First-principles data

tetragonal ordered BaIn3.5Al0.5 (P-4m2, no. 115), neutral hydrogen interstitial defect, 40-atom host supercell, chemical potentials taken from the elemental phases | SevenNet-0 (machine-learned potential) | defect formation energy 0.0 eV
1T-SnSSe, neutral tin on the selenium site, 27-atom host supercell, chemical potentials taken from the elemental phases | optB88-vdW (remark: doubtful: it includes the strain energy of another functional's geometry) | defect formation energy 0.8 eV
triclinic ordered Pb2SnSe1.5Te1.5 (P1, no. 1), neutral copper interstitial defect, 24-atom host supercell, chemical potentials taken from the elemental phases | GGA-PBEsol | defect formation energy 0.9 eV
BaY3Ru (P63/mmc), neutral Ru vacancy, 30-atom cell, from the pure elements | HSE06 hybrid DFT (remark: doubtful: it includes the strain energy of another functional's geometry) | defect formation energy 2.1 eV
Y2NiZn7 (P-4m2), neutral Zn vacancy (site 4 of 5), 30-atom cell, from the pure elements | MACE-MPA-0 (machine-learned potential) | defect formation energy 0.9 eV
trigonal Mg7In2Ga (P3m1, no. 156), neutral missing magnesium atom (next to 3 Ga, 3 In and 8 Mg), 40-atom host supercell, chemical potentials taken from the elemental phases | MACE-MPA-0 (machine-learned potential) | defect formation energy 0.0 eV
trigonal ordered In0.5Ga0.5S0.75Te0.25 (P3m1, no. 156), neutral gallium on the tellurium site, 32-atom host supercell, chemical potentials taken from the elemental phases | HSE06+D3(BJ) (remark: doubtful: it includes the strain energy of another functional's geometry) | defect formation energy 2.6 eV
trigonal Pd2Ni2AgIn5 (P3m1, no. 156), neutral missing indium atom (site 4 of 5), 30-atom host supercell, chemical potentials taken from the elemental phases | r2SCAN+rVV10 | defect formation energy 2.3 eV
orthorhombic ordered W0.5Mo0.5Se0.5Te1.5 (Pmm2, no. 25), neutral missing tungsten atom (next to 2 Se and 4 Te), 24-atom host supercell, chemical potentials taken from the elemental phases | rev-vdW-DF2 (remark: doubtful: it includes the strain energy of another functional's geometry) | defect formation energy 2.7 eV
tetragonal Mg4RhCu3 (P4/mmm, no. 123), neutral rhodium on the copper site (site 1 of 3), 32-atom host supercell, chemical potentials taken from the elemental phases | HSE06 hybrid DFT (remark: doubtful: it includes the strain energy of another functional's geometry) | defect formation energy -1.3 eV
orthorhombic Fe4Co3Ni (Pmmm, no. 47), neutral missing iron atom (next to 6 Co and 2 Ni), 32-atom host supercell, chemical potentials taken from the elemental phases | r2SCAN meta-GGA | defect formation energy 1.9 eV
monoclinic ordered GeS0.125Se0.875 (Cm, no. 8), neutral copper interstitial defect, 32-atom host supercell, chemical potentials taken from the elemental phases | DFT-LDA (remark: doubtful: it includes the strain energy of another functional's geometry) | defect formation energy 0.9 eV
orthorhombic YAgHfS4 (Imma, no. 74), neutral sulfur on the hafnium site, 28-atom host supercell, chemical potentials taken from the elemental phases | HSE06 hybrid DFT (remark: doubtful: it includes the strain energy of another functional's geometry) | defect formation energy 8.3 eV
tetragonal RuCu4Al10 (I4/mmm, no. 139), neutral missing aluminum atom (site 2 of 3), 30-atom host supercell, chemical potentials taken from the elemental phases | GGA-PBEsol | defect formation energy 2.2 eV
tetragonal Fe2CoAl4 (I4/mmm, no. 139), neutral missing iron atom, 28-atom host supercell, chemical potentials taken from the elemental phases | SevenNet-l3i5 (machine-learned potential) | defect formation energy 1.0 eV
trigonal Pb5SnSe6 (P-3m1, no. 164), neutral missing selenium atom (site 2 of 3), 36-atom host supercell, chemical potentials taken from the elemental phases | r2SCAN meta-GGA | defect formation energy 2.5 eV